(11-20)-oriented LiBaP surface [P63/mmc, #194], film thickness 4.5 Å
functional: vdW-DF3-opt2
electron affinity (EA): 2.15 eV

(10-10)-oriented PbSe surface [P63/mmc, #194], film thickness 10.9 Å
functional: DFT (PBEsol)
electron affinity (EA): 4.43 eV
experiment: PbSe (Fm-3m): electron affinity = 4.2 eV

SrS3, (100) thin film, roughly 13 Å in thickness, outermost S sites occupied by Te
functional: DFT (r2SCAN)
electron affinity (EA): 3.93 eV

MoSeTe [P63mc, #186], freestanding sheet, 1L nanosheet
functional: DFT (r2SCAN)
remark: doubtful
electron affinity (EA): 4.29 eV

(100)-oriented BaAl2Te4 surface [P4/nbm, #125], film thickness 8.4 Å
functional: BLYP+D3
electron affinity (EA): 2.76 eV

(100)-oriented InGa3Al2P6 surface [C2, #5], film thickness 17.6 Å
functional: hybrid DFT (HSE06)
electron affinity (EA): 4.13 eV

CdSn2S3 [Imm2], sheet, 2 layers
functional: mBEEF
electron affinity (EA): 3.84 eV

AlOCl [Pca21, #29], freestanding sheet, 1L nanosheet
functional: r2SCAN+rVV10
electron affinity (EA): 3.42 eV

(100)-oriented Ba4Bi2S surface [C2/m, #12], film thickness 12.3 Å
functional: HISS+SOC
electron affinity (EA): 1.95 eV

(11-20)-oriented GaAl3N2P2 surface [P3m1, #156], film thickness 5.2 Å
functional: DFT (r2SCAN)
electron affinity (EA): 3.94 eV

(010)-oriented B3PAsSb surface [Cm, #8], film thickness 6.8 Å
functional: DFT (PBEsol)
electron affinity (EA): 4.88 eV

Sr2SiO4 [P21/m], (010) surface, 14.2 Å film
functional: SCAN+rVV10
electron affinity (EA): 1.64 eV

(010)-oriented Ba2CN2I2 surface [C2/m, #12], film thickness 7.1 Å
functional: DFT (r2SCAN)
electron affinity (EA): 1.41 eV

WMo3Se4Te4, neutral Mo-on-Se antisite defect (site 3 of 4) in a sheet, 72-atom host supercell
functional: DFT (r2SCAN)
remark: doubtful
electron affinity (EA): 4.66 eV

BaMgBiH [P3m1], (11-20) surface, 9.6 Å film
functional: DFT (PBEsol)
electron affinity (EA): 2.85 eV

InGeO3 [P-31m], (10-10) surface, 18.5 Å film
functional: hybrid DFT (HSE06)
electron affinity (EA): 3.66 eV

Hf2TiS2Se4, sheet
functional: hybrid DFT (HSE06)
electron affinity (EA): 5.12 eV

(100)-oriented Tl2PtCl5Br surface [I4mm, #107], film thickness 10.4 Å
functional: hybrid DFT (HSE06)
electron affinity (EA): 4.85 eV

(001)-oriented CaCoF4 surface [I41/a, #88], film thickness 10.9 Å
functional: r2SCAN+rVV10
electron affinity (EA): 3.62 eV

MgSn4ZnO6, neutral Zn-on-Sn antisite defect (site 2 of 4) in a sheet, 36-atom host supercell
functional: vdW-DF2
remark: doubtful
electron affinity (EA): 3.22 eV

(10-10)-oriented Be3ZnCd2Se3Te3 surface [P31m, #157], film thickness 18.3 Å
functional: PBEsol+D3(BJ)
electron affinity (EA): 3.79 eV

(100)-oriented CsAlH2 surface [Cmcm, #63], film thickness 5.9 Å
functional: DFT (r2SCAN)
electron affinity (EA): 0.86 eV

(001)-oriented Na4InBr5 surface [I4/m, #87], film thickness 12.2 Å
functional: hybrid DFT (HSE06)
electron affinity (EA): 1.49 eV

HfSTe [P21/m, #11], freestanding sheet, 1L nanosheet
functional: r2SCAN+D3(BJ)
electron affinity (EA): 4.83 eV